Simulation summary

r2SCAN+rVV10 gives the band of the antisymmetric Ru-C stretch of CH bonded to two C and Ru (mixed with the skeletal bend at CH bonded to two C and Ru; 2 modes per cell) at the reacting site after the step RuCp2 → Ru(C5H5)* + C5H5* on bare Al(111) (1.1 nm² cell) (remark: such values missed their lab check in r2SCAN+rVV10; the product may have lower forms) a harmonic wavenumber of the band's lowest mode of 328 cm-1 and a harmonic wavenumber of the band's highest mode of 339 cm-1.
r2SCAN+rVV10 gives the reaction O-W(NtBu)2(NMe2)* + NH3 → O-W(NtBu)2(NH2)* + HNMe2 (co-reactant's ligand exchange; following O-H* + W(NtBu)2(NMe2)2 → O-W(NtBu)2(NMe2)* + HNMe2; the grafted W is bonded to one O of the surface) on (101) surface of α-cristobalite SiO2 with 4.9 Q³ silanols per nm² (1.63 nm² cell) a highest occupied level of the slab (before the step, relative to vacuum) of -5.58 eV, a lowest unoccupied level of the slab (before the step, relative to vacuum) of -1.39 eV, a highest occupied level of the slab (after the step, with any gaseous product gone, relative to vacuum) of -5.94 eV and a lowest unoccupied level of the slab (after the step, with any gaseous product gone, relative to vacuum) of -1.69 eV.